Simulation summary

one additional H atom incorporated in an amorphous Ti42C17N41 matrix, in one cell, at the most stable site, with nearby atoms C 1.10, N 2.11, N 2.48 Å away
functional: DFT-r2SCAN
remark: a learned potential made the glass
H Bader charge: 0.01 e
rough estimate of the partial volume of hydrogen: -0.4 Å3
max. displacement u_max of the host atoms (reached by C): 0.26 Å